Computed values

intermetallic Ta₃Li₂ (I4/mmm), with the lattice vectors of Ta₃Cu₂
functional: PET-OMat-S (machine-learned potential)
remark: without LO-TO splitting
highest-frequency Γ mode without LO–TO splitting: 464 cm⁻¹

intermetallic CaZnAl₂ (R3̄m)
functional: r²SCAN
mean atomic volume: 22.0 Å^3/atom

CaPtP (P63/mmc)
functional: PET-OMAD-S (machine-learned potential)
formation energy: -1.16 eV atom⁻¹

Cs2PdH3Cl (Amm2)
functional: GGA-PBEsol
conduction-band effective mass: 0.41 m₀

MoInO4 (Cmmm)
functional: MGGAC
remark: doubtful
conduction-band effective mass: 1.51 m₀

Mg2Ag6B (Fm-3m)
functional: r²SCAN
formation energy: 0.14 eV atom⁻¹

InAl₅P₃N₃ (P3m1)
functional: GGA-PBEsol
remark: without LO-TO splitting
highest-frequency Γ mode without LO–TO splitting: 707 cm⁻¹

Al2PSb (C2/m)
functional: GGA-PBEsol
lowest q = 0 optical phonon frequency ν_opt (minus sign if imaginary): 109.3 cm⁻¹

MgHg7SSe7 (P3m1)
functional: HSEsol+SOC
remark: doubtful: the gap is so narrow that the bands may be crossed or inverted
calculated electronic band gap: 0.10 eV

hafnium titanium rhodium arsenide (Hf₃TiRh₄As₄) (P4̄3m)
functional: SOGGA11
remark: doubtful
ε_∞ (isotropic average): 17.64
mean long-wavelength refractive index: 4.200

titanium hafnium niobium carbide (TiHf₂NbC₄) (Pmm2), with the lattice vectors of TiTa₂NbC₄
functional: GGA-PBEsol
λ_ep: 0.382
electronic mean free path ℓ at 300 K: 9.848 nm

Ba2SrCa (Pmmm)
functional: GGA-PBEsol
unit cell dimension a: 4.744 Å
lattice constant b: 6.559 Å
lattice constant c: 6.572 Å
ρ: 3.267 g/cc
average nearest-neighbor distance: 4.047 Å

ScAsSSe₃ (P1)
functional: r2SCAN0
calculated electronic band gap: 2.41 eV

intermetallic TaNb₂Pd₃ (P4/mmm)
functional: MACE-MPA-0 (machine-learned potential)
lowest q = 0 optical phonon frequency ν_opt (minus sign if imaginary): 67.28 cm⁻¹

MgZn₂SSe₂ (Cmc2₁)
functional: HSE06
calculated electronic band gap: 3.08 eV

strontium copper lanthanum selenide (SrCuLaSe₃) (P2₁/m)
functional: GGA-PBEsol
lowest q = 0 optical phonon frequency ν_opt (minus sign if imaginary): 40.15 cm⁻¹